Simulation summary

TlPuSiS4 in P-1
functional: r²SCAN+rVV10
electron DOS effective mass: 8.1 m_e
CB effective density of states at 300 K: 5.8e+20 cm^-3
energy of the next same-spin conduction band above the lowest conduction band: 0.03 eV
opposite-spin CB edge relative to the overall CB minimum: 1.07 eV
hole effective mass: 24 m_e
hole DOS effective mass: 11 m_e

Sr$_{2}$RhPaO$_{6}$ in #225
functional: r²SCAN
electron DOS effective mass: 45 m_e
CB effective density of states at 300 K: 7.6e+21 cm^-3
energy separation to the next conduction band: 0.19 eV
hole effective mass: 1.6 m_e
hole DOS effective mass: 9.4 m_e
300 K effective density of valence-band states N$_{V}$: 7.3e+20 cm^-3

Cs$_{3}$NpO$_{4}$(OH)$_{2}$·3H$_{2}$O in #15
functional: r²SCAN
electron DOS effective mass: 40 m_e
CB effective density of states at 300 K: 6.3e+21 cm^-3
energy separation to the next conduction band: 0.00 eV
hole effective mass: 20 m_e
hole DOS effective mass: 16 m_e
300 K effective density of valence-band states N$_{V}$: 1.6e+21 cm^-3

Rb$_{3}$TiCl$_{4}$F$_{2}$ in #139
functional: r²SCAN+U+rVV10
electron DOS effective mass: 9.7 m_e
CB effective density of states at 300 K: 7.6e+20 cm^-3
energy of the next same-spin conduction band above the lowest conduction band: 0.00 eV
hole DOS effective mass: 18 m_e
300 K effective density of valence-band states N$_{V}$: 1.9e+21 cm^-3
energy separation to the next valence band of the same spin: 2.11 eV

Cs$_{2}$Au$_{2}$Se$_{3}$ in #15
functional: r²SCAN+rVV10
electron DOS effective mass: 2.3 m_e
CB effective density of states at 300 K: 9e+19 cm^-3
energy separation to the next conduction band: 0.59 eV
hole effective mass: 1.7 m_e
hole DOS effective mass: 5.1 m_e
300 K effective density of valence-band states N$_{V}$: 2.9e+20 cm^-3

BaSiP2 in C2/c
functional: r²SCAN+rVV10
electron DOS effective mass: 0.44 m_e
CB effective density of states at 300 K: 7.3e+18 cm^-3
energy separation to the next conduction band: 0.27 eV
hole effective mass: 2.1 m_e
hole DOS effective mass: 6.7 m_e
300 K effective density of valence-band states N$_{V}$: 4.4e+20 cm^-3

Ca2NpS4 in Pbam
functional: r²SCAN
electron DOS effective mass: 7.1 m_e
CB effective density of states at 300 K: 4.8e+20 cm^-3
energy of the next same-spin conduction band above the lowest conduction band: 0.00 eV
opposite-spin CB edge relative to the overall CB minimum: 0.91 eV
hole effective mass: 2.1 m_e
hole DOS effective mass: 1.9 m_e

Rb$_{5}$LaO$_{4}$ in #59
functional: r²SCAN+rVV10
electron DOS effective mass: 0.48 m_e
CB effective density of states at 300 K: 8.4e+18 cm^-3
energy separation to the next conduction band: 1.42 eV
hole effective mass: 3.7 m_e
hole DOS effective mass: 3.5 m_e
300 K effective density of valence-band states N$_{V}$: 1.6e+20 cm^-3